Computed values

Compound; Symmetry; System; Functional; Result
Mg6ZrTe8; Fm-3m; -; PET-OMAD-S+D3(BJ) (machine-learned potential); lowest q = 0 optical phonon frequency ν_opt (minus sign if imaginary) -28.30 cm⁻¹
ZnSnF6; P312; -; r2SCAN+D3(BJ); "lowest q = 0 optical phonon frequency ν_opt (minus sign if imaginary) 121.8 cm⁻¹; average high-frequency dielectric constant 2.328; orientationally averaged refractive index in the long-wavelength limit 1.526; birefringence (ne − no) 0.020"
Cd5SSe2Te2; R3m; -; PET-MAD-S 1.6 (machine-learned potential); lowest q = 0 optical phonon frequency ν_opt (minus sign if imaginary) 34.45 cm⁻¹
Sn2O3; R-3; under biaxial strain of +2.4% in the (0001) plane; rVV10; lowest q = 0 optical phonon frequency ν_opt (minus sign if imaginary) 106.2 cm⁻¹
BaMg2SeS2; Immm; -; PET-OMat-S+D3(BJ) (machine-learned potential); lowest q = 0 optical phonon frequency ν_opt (minus sign if imaginary) 57.00 cm⁻¹
C40 TiSi2; -; -; r2SCAN; lowest q = 0 optical phonon frequency ν_opt (minus sign if imaginary) 148.8 cm⁻¹
ZrCr2SiC4; P3m1; in the unit cell of TiCr2SiC4; MACE-MPA-0 (machine-learned potential); lowest q = 0 optical phonon frequency ν_opt (minus sign if imaginary) 61.99 cm⁻¹
RbInSe; Cmcm; -; PBEsol; lowest q = 0 optical phonon frequency ν_opt (minus sign if imaginary) 41.29 cm⁻¹